Calculated properties

Crystal	Case	Theory	Remark	Result
I adsorbed on the Co/Si-terminated (100) surface of CoSi with 8.5 preadsorbed Cl atoms per nm²	A = 1.17 nm²	rev-vdW-DF2	this method missed its lab check on clean surfaces; the surface itself rearranges; the layer rearranges into a higher form than its reference, and a lower one may exist	ΔE_ads (negative for stable adsorption) -1.18 eV; ΔE_ads relative to the clean surface (positive = weaker adsorption) 1.53 eV
C₂H₆ on GaN(0001) terminated by a 3:1 mix of OH and H₂O on the top Ga atoms	associative (non-dissociative) adsorption at 0.95 nm⁻²	r2SCAN+rVV10	not checked against measurements; the slab has an unscreened polarization field; the surface is metastable, as it has a lower form	binding energy to the surface (negative if bound) -0.23 eV
NO* on O-precovered Ru(0001), 9.8 O nm⁻²	A = 1.02 nm²	rev-vdW-DF2	this method missed its lab check on clean surfaces	ΔE_ads (negative for stable adsorption) -2.39 eV; ΔE_ads relative to the clean surface (positive = weaker adsorption) 0.48 eV
GeH₄ on unpassivated InP(110)	associative (non-dissociative) adsorption at 0.68 nm⁻²	ωB97M-V//r2SCAN+rVV10	the same calculation in r2SCAN+rVV10 missed its lab check	binding energy to the surface (negative if bound) -0.40 eV
Ta(NMe2)5 adsorbed on hydroxylated wurtzite ZnO(0001), with 5.6 bridging OH per nm²	associative (non-dissociative) adsorption at 0.92 nm⁻²	ωB97M-V//r2SCAN+rVV10	not checked against measurements; the slab has an unscreened polarization field; a bond of the surface opens	binding energy to the surface (negative if bound) -2.24 eV
MoF6 adsorbed on Mo(110) precovered with 10.7 CO per nm²	1.12 nm² cell	optB88-vdW//rev-vdW-DF2	the same calculation in rev-vdW-DF2 missed its lab check on clean surfaces	ΔE_ads (negative for stable adsorption) -0.38 eV; ΔE_ads relative to the clean surface (positive = weaker adsorption) 2.43 eV
NO adsorbed on Si-terminated NiSi2(111) precovered with 15.6 Si per nm²	1.15 nm² cell	r2SCAN+rVV10//rev-vdW-DF2	the same calculation in rev-vdW-DF2 missed its lab check on clean surfaces; the surface itself rearranges	ΔE_ads (negative for stable adsorption) -1.56 eV; ΔE_ads relative to the clean surface (positive = weaker adsorption) -0.14 eV
NH₃ adsorbate on the Rh(211) slab with a pre-existing adlayer of 1.7 Cp rings/nm²	A = 1.78 nm²	r2SCAN+rVV10//rev-vdW-DF2	the same calculation in rev-vdW-DF2 missed its lab check on clean surfaces; the search may have missed a lower arrangement of the layer; the slab's lower magnetic state isn't used	ΔE_ads (negative for stable adsorption) -1.12 eV
H2O adsorbed on Ni-terminated δ-Ni2Si(100) (axes b < a < c) precovered with 15.3 Si per nm²	1.05 nm² cell	RPBE//rev-vdW-DF2	the same calculation in rev-vdW-DF2 missed its lab check on clean surfaces	ΔE_ads (negative for stable adsorption) -0.12 eV; ΔE_ads relative to the clean surface (positive = weaker adsorption) 0.22 eV
CH₃NHCCH on Al/Cu-terminated θ-CuAl₂(101)	-	r2SCAN+rVV10//rev-vdW-DF2	the same calculation in rev-vdW-DF2 missed its lab check	ΔE_ads (negative for stable adsorption) -2.88 eV; energy of formation from CH₄(g), NH₃(g) and H₂(g) 3.69 eV
CHCF on the (100) surface of iridium	-	optB88-vdW//rev-vdW-DF2	the same calculation in rev-vdW-DF2 missed its lab check	ΔE_ads (negative for stable adsorption) -4.30 eV; energy of formation from CH₄(g), HF(g) and H₂(g) 1.55 eV
SF6 adsorbed on α-cristobalite SiO2(101) with 4.9 F per nm²	coverage 0.61 per nm², intact	r2SCAN+rVV10	not checked against measurements	binding energy to the surface (negative if bound) -0.28 eV
PH3 adsorbed on AlN(10-10), with one OH on each top Al and one H on each top N	coverage 1.08 per nm², intact	HSE06-D3//r2SCAN+rVV10	not checked against measurements; the surface is metastable, as it has a lower form	binding energy to the surface (negative if bound) -0.36 eV
CO on the bare (001) surface of anatase TiO₂	associative (non-dissociative) adsorption at 0.78 nm⁻²	RPBE-D3//r2SCAN+rVV10	the real surface's reconstruction is left out; the surface is metastable, as it has a lower form; a bond of the surface opens	binding energy to the surface (negative if bound) -1.01 eV
dimethylaminosilane on a clean niobium (110) surface	associative (non-dissociative) adsorption at 0.81 nm⁻²	rev-vdW-DF2	the same calculation in r2SCAN+rVV10 missed its lab check; at best metastable, as a reacted form is lower in r2SCAN+rVV10	binding energy to the surface (negative if bound) -2.52 eV
SiHCl₃ adsorbed on the Si-terminated (112) surface of tetragonal MoSi₂ precovered with Si at 16.9 nm⁻²	A = 1.24 nm²	optB88-vdW//rev-vdW-DF2	the same calculation in rev-vdW-DF2 missed its lab check on clean surfaces; the surface itself rearranges; the layer rearranges into a lower form than its reference; the layer has a lower arrangement that the search missed	ΔE_ads (negative for stable adsorption) -0.54 eV; ΔE_ads relative to the clean surface (positive = weaker adsorption) -0.04 eV